First-principles data

Calculations on triclinic GaGe2Br7 in P-1 with r2SCAN+D4 yield a theoretical density of 3.93 g/cm³ and a decomposition energy (negative if stable) of 3 meV atom⁻¹.

With r2SCAN, we obtain for rock-salt ytterbium monoarsenide a theoretical density of 8.54 g/cm³, a decomposition energy (negative if stable) of 5 meV atom⁻¹, a cohesive energy Ec of 3.85 eV/atom and a DOS at the Fermi level of 2.26 per eV per atom. Experiment gives it a density of 8520 kg/m³ (NaCl structure, single crystal, X-ray lattice constants).

With r2SCAN, we obtain for trigonal CsPb3O6 (cesium lead oxide) in P-31m a theoretical density of 6.26 g/cm³, a decomposition energy (negative if stable) of 37 meV atom⁻¹, a cohesive energy Ec of 3.70 eV/atom and a DOS at the Fermi level of 0.13 per eV per atom.

With r2SCAN+U, we obtain for monoclinic Li7V2O4F7 in C2 a theoretical density of 3.01 g/cm³ and a decomposition energy (negative if stable) of 84 meV atom⁻¹.

With PBE, we obtain for orthorhombic ScCuGa intermetallic in Pnma a theoretical density of 5.89 g/cm³, a decomposition energy (negative if stable) of -53 meV atom⁻¹, a cohesive energy Ec of 3.94 eV/atom and a DOS at the Fermi level of 0.49 per eV per atom.

With r2SCAN, we obtain for orthorhombic YHfPt2 intermetallic in Pmmn a theoretical density of 13.42 g/cm³, a decomposition energy (negative if stable) of 48 meV atom⁻¹, a cohesive energy Ec of 6.70 eV/atom and a DOS at the Fermi level of 0.62 per eV per atom.

Calculations on Bi2HgSe4 in C2/m with r2SCAN+rVV10 yield a theoretical density of 7.81 g/cm³, a decomposition energy (negative if stable) of -6 meV atom⁻¹ and a cohesive energy Ec of 2.77 eV/atom.

With PBE, we obtain for alpha-CeAl3 in P63/mmc a theoretical density of 4.44 g/cm³, a decomposition energy (negative if stable) of -29 meV atom⁻¹, a cohesive energy Ec of 4.08 eV/atom and a DOS at the Fermi level of 1.23 per eV per atom. Experiment gives it a density of 4.297 g/cm³ (X-ray density).

Calculations on rhombohedral EuHf(BO3)2 in R-3 with r2SCAN yield a theoretical density of 6.15 g/cm³, a decomposition energy (negative if stable) of -14 meV atom⁻¹ and a cohesive energy Ec of 6.96 eV/atom.

Calculations on hexagonal Zr6Sn2Ge (zirconium tin germanide) in P-62m with r2SCAN yield a theoretical density of 7.16 g/cm³, a decomposition energy (negative if stable) of -21 meV atom⁻¹, a cohesive energy Ec of 5.61 eV/atom and a DOS at the Fermi level of 0.36 per eV per atom.

Calculations on monoclinic CuCrVO5 (copper chromium vanadium oxide) in C2/c with r2SCAN yield a theoretical density of 4.49 g/cm³, a decomposition energy (negative if stable) of 29 meV atom⁻¹ and a cohesive energy Ec of 5.32 eV/atom.

Calculations on LiCuO2 in Imm2 with r2SCAN+rVV10 yield a theoretical density of 4.03 g/cm³ and a cohesive energy Ec of 4.10 eV/atom.